Calculated properties

Ni2Ir2GeSi [P-6m2, No. 187]
functional: MACE-MPA-0 (machine-learned potential)
softest optical mode frequency at q = 0 (negative if unstable): -97.65 cm^-1

Zr4Ge3Sn [P3m1], +1.2% biaxial strain in the (0001) plane
functional: GGA-PBEsol
lattice parameter a: 3.611 Å
c lattice constant: 15.30 Å
density: 6.739 g/cm3
average nearest-neighbour interatomic distance: 2.695 Å
shortest Zr–X distance (X in the first shell): 2.715 Å
first-shell Zr bond distance (max.): 3.611 Å